{"compound": "rhombohedral Cd3HgS2Se2", "space_group": "R3m", "system": "under biaxial strain of +1.6% in the (11-20) plane", "method": "r²SCAN", "volume [A^3/atom]": 27.8}
{"compound": "rhombohedral CSe2", "space_group": "R-3c", "system": "P = 1 GPa", "method": "PBEsol+D4", "volume [A^3/atom]": 23.5}
{"compound": "tetragonal intermetallic MgScTi4Co6", "space_group": "I4/mmm", "system": "P = 15 GPa", "method": "CHGNet 0.3.0 (machine-learned potential)", "volume [A^3/atom]": 12.4}
{"compound": "MnPd6In", "space_group": "Cmmm", "method": "MACE-MPA-0 (machine-learned potential)", "volume [A^3/atom]": 16.0}
{"compound": "rhombohedral zinc tin sulfide ZnSnS3", "space_group": "R-3", "method": "HSE", "volume [A^3/atom]": 23.1}
{"compound": "orthorhombic intermetallic MnFeCo3Ni3", "space_group": "Cccm", "method": "MEAM (force field)", "volume [A^3/atom]": 11.2}
{"compound": "tetragonal intermetallic Mg2Sc2Co", "space_group": "I4/mmm", "system": "P = 2 GPa", "method": "PET-OMat-S (machine-learned potential)", "volume [A^3/atom]": 19.5}
{"compound": "trigonal In2GeSTe2", "space_group": "P3m1", "method": "r²SCAN", "volume [A^3/atom]": 27.4}